compound	symmetry	theory	remark	energy of mixing from Ni2CuIn and Co2CuIn in the P4/mmm structure [meV/atom]
CoNi3Cu2In2	Fmmm	r2SCAN+rVV10	doubtful: the cell and its end members may not have kept one structure	18.90